DFT results

crystal  space group  method  mean plasma frequency [eV]
A15 Nb3Sn  Pm-3n  r²SCAN, from the Fermi surface  3.62
Rh14Sr5B10  Fmmm, orthorhombic  r²SCAN, from the Fermi surface  2.45
Ta2Ti4C5  C2/m, monoclinic  r²SCAN, from the Fermi surface  3.64
ZrSi2  Cmcm  r²SCAN, from the Fermi surface  3.73